Calculated properties

The reaction Cl* + H* → HCl (ligand's removal by adsorbed hydrogen; following HCl → Cl* + H*) on Ru(0001) clean surface (in-plane supercell area 1.01 nm²) was studied in r2SCAN+rVV10, where its Bader charge of the reacting Cl atom at the transition state equals -0.32 e and its Bader charge of the reacting H atom at the transition state equals 0.30 e.